Simulation summary

With r2SCAN+rVV10, we obtain for Bi1 H1 In1 Rb1 in P3m1 (remark: doubtful: the gap is so narrow that the bands may be inverted) an effective mass of electrons of 0.03 mₑ.
Calculations on triclinic tetrathiafulvalene (C₆H₄S₄) (external pressure of 4 GPa) with rVV10 yield a lowest zone-center optical phonon frequency (negative if imaginary) of 37.34 1/cm.
With evGW0@r2SCAN, we obtain for Ca5 Mg1 S1 Te5 in Cm a calculated VBM–CBM gap of 3.2 eV.
With DFT-r2SCAN, we obtain for Hf2PdN in Cmcm (+1% uniaxial strain along [100]) a unit-cell parameter a of 3.210 Å, a unit-cell parameter b of 16.65 Å, a lattice parameter c of 4.493 Å, a ρ_calc of 13.21 g cm⁻³, an avg. NN distance rNN of 2.361 Å and a shortest center-to-vertex distance in the Pd coordination polyhedron of 2.702 Å.
With DFT-PBEsol, we obtain for Cl6 Cs2 Sc1 Tl1 in P4/mmm an atomic volume of 32 Å³ per atom.
With DFT-PBEsol, we obtain for Cd1 Hg1 Se2 in Fd-3m a mean density of states in a window of roughly ±0.4 eV centred on EF of 0.381 states/eV per atom and a total energy with respect to the P4/mmm-ordered phase of 15.90 meV atom⁻¹.
With DFT-PBEsol, we obtain for Li1 Se2 Ti1 in P-3m1 (external pressure of 4 GPa) a bulk elastic modulus of 78 GPa.
With r2SCAN+D3(BJ), we obtain for ZnIn₂Se₄ (zinc indium selenide) in R3m (+3% biaxial strain in (0001), no Poisson relaxation) a strain energy per atom of 17.42 meV atom⁻¹ and an average in-plane stress (tensile positive) of 3.422 GPa.